First-principles data

crystal; space group; system; method; result
Cd4Zn2Se3Te3; Cm; under uniaxial strain of -3.6% in the [010] direction, other dimensions fixed; Stillinger-Weber (force field); "energy relative to the unstrained cell 9.914 meV/atom; uniaxial stress, positive in tension -3.228 GPa"
ZrNb2N3; Immm; +1% isotropic strain within the (001) plane; PET-MAD-S 1.6 (machine-learned potential); "energy relative to the unstrained cell 2.487 meV/atom; mean in-plane stress, positive in tension 3.455 GPa"
Ag2CuSn; Pmm2; uniaxial [010] strain of +1%; SevenNet-l3i5 (machine-learned potential); "energy relative to the unstrained cell 0.163 meV/atom; uniaxial stress, positive in tension 0.284 GPa"
niningerite (MgS); -; +3% isotropic strain within the (001) plane; BLYP+D3; "energy relative to the unstrained cell 14.58 meV/atom; mean in-plane stress, positive in tension 3.970 GPa"
ZrTiO4; C2/m; under uniaxial strain of +2.4% in the [010] direction, other dimensions fixed; MACE-MPA-0+D3(BJ) (machine-learned potential); "energy relative to the unstrained cell 5.907 meV/atom; uniaxial stress, positive in tension 5.665 GPa"
Sn2Ge3Si3; Pm; (001) in-plane biaxial strain of +2.4%, no out-of-plane cell relaxation; GFN1-xTB (tight binding); "energy relative to the unstrained cell 12.54 meV/atom; mean in-plane stress, positive in tension 3.059 GPa"
MoNi2Sn; Fm-3m; +1% isotropic strain within the (001) plane; MACE-MPA-0 (machine-learned potential); "energy relative to the unstrained cell -0.619 meV/atom; mean in-plane stress, positive in tension -0.527 GPa"
HfZrO4; Pmmn; -2% biaxial strain in the (001) plane; PET-MAD-S 1.6 (machine-learned potential); "energy relative to the unstrained cell 16.90 meV/atom; mean in-plane stress, positive in tension -12.41 GPa"
2H-AlN; -; +0.8% isotropic strain within the (10-10) plane; PET-MAD-S 1.6+D3(BJ) (machine-learned potential); "energy relative to the unstrained cell 1.689 meV/atom; mean in-plane stress, positive in tension 3.230 GPa"
3C-SiC; F-43m; +3.6% shear strain between [001] and [110]; PET-OMat-S+D3(BJ) (machine-learned potential); "energy relative to the unstrained cell 9.816 meV/atom; shear stress 8.613 GPa"
Pb2ZrHfO6; R3m; uniaxial [0001] strain of +1.6%; GGA-PBE; "energy relative to the unstrained cell 1.556 meV/atom; uniaxial stress, positive in tension 2.326 GPa"
Cu4OS; P-43m; uniaxial [111] strain of -1%; PET-OMAD-S+D3(BJ) (machine-learned potential); "energy relative to the unstrained cell -0.206 meV/atom; uniaxial stress, positive in tension 0.354 GPa"